First-principles data

HISS+SOC run on PbMg4SeTe4 (space group I4/mmm), at 2 GPa finished: computed band gap = 1.02 eV
r2SCAN+SOC run on CaZr2Pt2 (space group I4/mmm) finished: computed band gap = 0.00 eV